DFT results

crystal, space group, functional, result, lab value
SO2Cl2, Fdd2, r2SCAN+rVV10 shifted to the HSE06 gap, long-wavelength refractive index 1.69; optical permittivity ε_opt 2.87; n at 589 nm 1.72; birefringence in the long-wavelength limit 0.091; birefringence at 589 nm 0.101; V-number 43, -
Cu2HgO4, I41/a, r2SCAN shifted to the HSE06 gap, long-wavelength refractive index 2.95; optical permittivity ε_opt 8.69; n at 589 nm 3.40; birefringence in the long-wavelength limit 0.607; birefringence at 589 nm 0.886; photon energy hν at the 1 per micron onset of direct absorption 1.81 eV, -
Na4P4O8N4H4·2H2O, C2/c, r2SCAN shifted to the HSE06 gap, long-wavelength refractive index 1.56; optical permittivity ε_opt 2.42; n at 589 nm 1.57; birefringence in the long-wavelength limit 0.015; birefringence at 589 nm 0.014; V-number 71, -
Cs2KScAs2, Ibam, r2SCAN+rVV10 shifted to the HSE06 gap, long-wavelength refractive index 2.42; optical permittivity ε_opt 5.85; n at 589 nm 2.83; birefringence in the long-wavelength limit 0.173; birefringence at 589 nm 0.362; photon energy hν at the 1 per micron onset of direct absorption 1.89 eV, -
C16H16Cl2N4, P-1, r2SCAN+rVV10 shifted to the HSE06 gap, long-wavelength refractive index 1.78; optical permittivity ε_opt 3.16; n at 589 nm 1.83; birefringence in the long-wavelength limit 0.299; birefringence at 589 nm 0.360; V-number 17, -
RbIrPoO6, P312, r2SCAN shifted to the HSE06 gap, long-wavelength refractive index 3.39; optical permittivity ε_opt 11.5; n at 589 nm 2.02; birefringence in the long-wavelength limit 1.764; birefringence at 589 nm 0.714; photon energy hν at the 1 per micron onset of direct absorption 0.91 eV, -
Ca2MgSi2O7, P21/c, r2SCAN shifted to the HSE06 gap, long-wavelength refractive index 1.65; optical permittivity ε_opt 2.73; n at 589 nm 1.67; birefringence in the long-wavelength limit 0.010; birefringence at 589 nm 0.010; V-number 66, "Ca2MgSi2O7 (akermanite, P-421m): refractive index = 1.63 (at 589 nm, single value for birefringent crystal), size of the birefringence = 0.007 (at 589 nm)"
Co2Mn3Sn(PO4)6, P1, r2SCAN+U shifted to the HSE06 gap, long-wavelength refractive index 1.81; optical permittivity ε_opt 3.28; n at 589 nm 1.88; birefringence in the long-wavelength limit 0.052; birefringence at 589 nm 0.056; photon energy hν at the 1 per micron onset of direct absorption 2.80 eV, -
RbLiSm2S4, Cmcm, r2SCAN+rVV10 shifted to the HSE06 gap, long-wavelength refractive index 2.25; optical permittivity ε_opt 5.05; n at 589 nm 2.37; birefringence in the long-wavelength limit 0.051; birefringence at 589 nm 0.069; photon energy hν at the 1 per micron onset of direct absorption 3.10 eV, -
Mn4CrF10, R-3m, r2SCAN+U shifted to the HSE06 gap, long-wavelength refractive index 1.55; optical permittivity ε_opt 2.40; n at 589 nm 1.56; birefringence in the long-wavelength limit 0.019; birefringence at 589 nm 0.020; V-number 66, -
CsUSe2F, P21/m, r2SCAN+rVV10 shifted to the HSE06 gap, long-wavelength refractive index 2.08; optical permittivity ε_opt 4.31; n at 589 nm 2.20; birefringence in the long-wavelength limit 0.362; birefringence at 589 nm 0.507; photon energy hν at the 1 per micron onset of direct absorption 2.58 eV, -
TlTaV2O8, Pnma, r2SCAN shifted to the HSE06 gap, long-wavelength refractive index 2.12; optical permittivity ε_opt 4.50; n at 589 nm 2.20; birefringence in the long-wavelength limit 0.035; birefringence at 589 nm 0.034; V-number 18, -
CaCuPuSe3, Cmcm, r2SCAN shifted to the HSE06 gap, long-wavelength refractive index 2.63; optical permittivity ε_opt 6.94; n at 589 nm 3.23; birefringence in the long-wavelength limit 0.151; birefringence at 589 nm 0.641; photon energy hν at the 1 per micron onset of direct absorption 1.91 eV, -
Ag5GaCl8, I-4, r2SCAN+rVV10 shifted to the HSE06 gap, long-wavelength refractive index 1.83; optical permittivity ε_opt 3.34; n at 589 nm 1.87; birefringence in the long-wavelength limit 0.001; birefringence at 589 nm 0.008; V-number 24, -
KMo(SO4)2, P-3, r2SCAN+U shifted to the HSE06 gap, long-wavelength refractive index 1.69; optical permittivity ε_opt 2.84; n at 589 nm 1.71; birefringence in the long-wavelength limit 0.017; birefringence at 589 nm 0.018; V-number 47, -
Ca4AsBr5, C2/m, r2SCAN+rVV10 shifted to the HSE06 gap, long-wavelength refractive index 1.98; optical permittivity ε_opt 3.93; n at 589 nm 2.08; birefringence in the long-wavelength limit 0.037; birefringence at 589 nm 0.074; photon energy hν at the 1 per micron onset of direct absorption 2.70 eV, -
C14H12O3, P-1, r2SCAN+rVV10 shifted to the HSE06 gap, long-wavelength refractive index 1.75; optical permittivity ε_opt 3.07; n at 589 nm 1.80; birefringence in the long-wavelength limit 0.246; birefringence at 589 nm 0.276; V-number 21, -
(HCl)2(Cl2), Cm, r2SCAN+rVV10 shifted to the HSE06 gap, long-wavelength refractive index 1.66; optical permittivity ε_opt 2.74; n at 589 nm 1.68; birefringence in the long-wavelength limit 0.345; birefringence at 589 nm 0.381; V-number 33, -
K2Th(AsO4)2, P21/c, r2SCAN shifted to the HSE06 gap, long-wavelength refractive index 1.73; optical permittivity ε_opt 3.00; n at 589 nm 1.75; birefringence in the long-wavelength limit 0.026; birefringence at 589 nm 0.028; V-number 53, -
Cs3Ca2NpSe6, C2/m, r2SCAN+rVV10 shifted to the HSE06 gap, long-wavelength refractive index 2.32; optical permittivity ε_opt 5.37; n at 589 nm 2.93; birefringence in the long-wavelength limit 0.100; birefringence at 589 nm 0.806; photon energy hν at the 1 per micron onset of direct absorption 1.84 eV, -
Tm3InS6, Pnnm, r2SCAN shifted to the HSE06 gap, long-wavelength refractive index 2.67; optical permittivity ε_opt 7.11; n at 589 nm 2.87; birefringence in the long-wavelength limit 0.091; birefringence at 589 nm 0.139; photon energy hν at the 1 per micron onset of direct absorption 2.51 eV, -
CsMnInF6, Imma, r2SCAN+U shifted to the HSE06 gap, long-wavelength refractive index 1.47; optical permittivity ε_opt 2.15; n at 589 nm 1.48; birefringence in the long-wavelength limit 0.007; birefringence at 589 nm 0.008; V-number 53, -
RbLiFe2Cl8, C2/m, r2SCAN+U+rVV10 shifted to the HSE06 gap, long-wavelength refractive index 1.75; optical permittivity ε_opt 3.07; n at 589 nm 1.81; birefringence in the long-wavelength limit 0.027; birefringence at 589 nm 0.033; V-number 15, -
C26H36N4O6, P-1, r2SCAN+rVV10 shifted to the HSE06 gap, long-wavelength refractive index 1.68; optical permittivity ε_opt 2.81; n at 589 nm 1.70; birefringence in the long-wavelength limit 0.221; birefringence at 589 nm 0.242; V-number 35, -